- AuBiC2Ta4 [P-6m2, No. 187]: r²SCAN formation energy from the elements -0.30 eV atom⁻¹
- S2Se4Sn3 [P-3m1, No. 164], P-3m1 order with 33% unlike pairs: rev-vdW-DF2 formation energy from the elements -0.39 eV atom⁻¹
- Br3In2Na [C2/c, No. 15], C2 order with 56% unlike pairs: GGA-PBEsol (remark: doubtful: it relaxed to a cell whose proportions differ from the given one's by over 8%) formation energy from the elements -1.00 eV atom⁻¹
- Ge4NiPd2Pt [Pm, No. 6]: GGA-PBEsol formation energy from the elements -0.47 eV atom⁻¹
- Au4B [R-3m, No. 166]: SevenNet-0 (machine-learned potential) formation energy from the elements 0.24 eV atom⁻¹
- IrNiRu4Ta2 [P4/mmm, No. 123]: SevenNet-0 (machine-learned potential) formation energy from the elements -0.28 eV atom⁻¹
- CaO3Zn2 [Immm, No. 71]: optB88-vdW formation energy from the elements -2.10 eV atom⁻¹
- CaNiO [P42/mmc, No. 131]: optB86b-vdW formation energy from the elements -1.62 eV atom⁻¹
- MnTiF6 (manganese(II) hexafluorotitanate) [R-3, No. 148]: HSE formation energy from the elements -3.39 eV atom⁻¹
- Ge5Se4SnTe2 [Pmm2, No. 25]: r²SCAN formation energy from the elements 0.07 eV atom⁻¹
- BeMn2Se2Te [P3m1, No. 156]: HSE (remark: not the ground state) formation energy from the elements -0.85 eV atom⁻¹
- As2CaGe [I-42d, No. 122]: GGA-PBEsol formation energy from the elements -0.47 eV atom⁻¹